DFT results

- MgZnSn3O8 [Cm], neutral O vacancy (site 1 of 6), 26-atom cell: PBE0 calculated largest spacing between adjacent energy levels near the Fermi level 3.173 eV, calculated energy separation between the highest filled and lowest empty states 3.173 eV